According to r2SCAN shifted to the HSE06 gap, PdLa2RaO5 (P4/mbm, tetragonal) has an E_onset (direct absorption, α = 1/μm) of 4.24 eV, a computed absorption onset relative to the band gap of 0.03 eV, an E_onset (direct absorption, α = 10/μm) of 4.39 eV, an α_direct at λ = 589 nm of 0.00 per μm and an ideal solar cell efficiency for a 0.5 μm thick absorber with direct absorption only of 0.0 %. At the r2SCAN shifted to the HSE06 gap level, HgPbK2F6 (P4mm, tetragonal) shows an E_onset (direct absorption, α = 1/μm) of 4.38 eV, a computed absorption onset relative to the band gap of 1.35 eV, an E_onset (direct absorption, α = 10/μm) of 4.47 eV, an α_direct at λ = 589 nm of 0.00 per μm and an ideal solar cell efficiency for a 0.5 μm thick absorber with direct absorption only of 0.0 %. According to r2SCAN shifted to the HSE06 gap, Rb3PaU2O9 (P-3m1) has an E_onset (direct absorption, α = 1/μm) of 5.80 eV, a computed absorption onset relative to the band gap of 1.92 eV, an E_onset (direct absorption, α = 10/μm) of 5.84 eV, an α_direct at λ = 589 nm of 0.00 per μm and an ideal solar cell efficiency for a 0.5 μm thick absorber with direct absorption only of 0.0 %. At the r2SCAN shifted to the HSE06 gap level, CdHgLi2F6 (Cm, monoclinic) shows an E_onset (direct absorption, α = 1/μm) of 4.79 eV, a computed absorption onset relative to the band gap of 0.31 eV, an E_onset (direct absorption, α = 10/μm) of 5.26 eV, an α_direct at λ = 589 nm of 0.00 per μm and an ideal solar cell efficiency for a 0.5 μm thick absorber with direct absorption only of 0.0 %. At the r2SCAN+rVV10 shifted to the HSE06 gap level, C11H6AgNO4 (P-1, triclinic) shows an E_onset (direct absorption, α = 1/μm) of 3.47 eV, a computed absorption onset relative to the band gap of 0.07 eV, an E_onset (direct absorption, α = 10/μm) of 3.58 eV, an α_direct at λ = 589 nm of 0.00 per μm and an ideal solar cell efficiency for a 0.5 μm thick absorber with direct absorption only of 1.4 %. According to r2SCAN shifted to the HSE06 gap, CaZrTi2O7 (C2) has an E_onset (direct absorption, α = 1/μm) of 5.56 eV, a computed absorption onset relative to the band gap of 0.13 eV, an E_onset (direct absorption, α = 10/μm) of 5.63 eV, an α_direct at λ = 589 nm of 0.00 per μm and an ideal solar cell efficiency for a 0.5 μm thick absorber with direct absorption only of 0.0 %. According to r2SCAN+rVV10 shifted to the HSE06 gap, C2H8I3NSn (Pna2_1, orthorhombic) has an E_onset (direct absorption, α = 1/μm) of 3.35 eV, a computed absorption onset relative to the band gap of 0.10 eV, an E_onset (direct absorption, α = 10/μm) of 3.52 eV, an α_direct at λ = 589 nm of 0.00 per μm and an ideal solar cell efficiency for a 0.5 μm thick absorber with direct absorption only of 2.0 %. At the r2SCAN shifted to the HSE06 gap level, Na2ZnSiO4 (Pc) shows an E_onset (direct absorption, α = 1/μm) of 5.64 eV, a computed absorption onset relative to the band gap of 0.53 eV, an E_onset (direct absorption, α = 10/μm) of 6.25 eV, an α_direct at λ = 589 nm of 0.00 per μm and an ideal solar cell efficiency for a 0.5 μm thick absorber with direct absorption only of 0.0 %.